Simulation summary

| compound | symmetry | theory | energy of mixing from LuWN3 and LuMoN3 in the R3c structure [meV/atom] |
|---|---|---|---|
| Lu$_{2}$MoWN$_{6}$ | R3, no. 146 | PBEsol | 2.218 |